DFT results

| Crystal | Case | Theory | Remark | r(Rh-Rh) [angstrom] | Substrate–adsorbate bond distance d(Rh–Br) [angstrom] |
|---|---|---|---|---|---|
| clean Rh(111) | surface Rh atom (bonded to 9 Rh, and to Br of the adsorbate; 0.1 Å above the adsorbate-free surface's top heavy atom) beside intact adsorbed HBr, 1.01 nm⁻² coverage | r²SCAN+rVV10 | at best metastable, as a reacted form is lower | 2.70 | 2.57 |